First-principles data

amorphous In-Ga-Zn oxide (In:Ga:Zn = 1:1:2), O atom (bonded to 1 Ga and 3 Zn at 1.97 to 2.05 Å), defect-free, quenched sample 5 by HSE06 on r²SCAN geometries (remark: such values missed their lab check; a learned potential made the glass) -> NQCC C_Q for ¹⁷O -3.22 MHz
InGaZnO4 (amorphous), O atom (bonded to 2 In and 1 Ga; to 3 In and 1 Ga without the defect; 2.23 Å from the defect) at an O vacancy (charge +2; the missing O was bonded to 2 In and 1 Zn; nearest metals Zn at 2.0 Å, In at 2.1 Å, In at 2.3 Å, Zn at 2.7 Å and Zn at 3.1 Å) by LAK on r²SCAN geometries (remark: such values missed their lab check; a learned potential made the glass) -> NQCC C_Q for ¹⁷O 3.74 MHz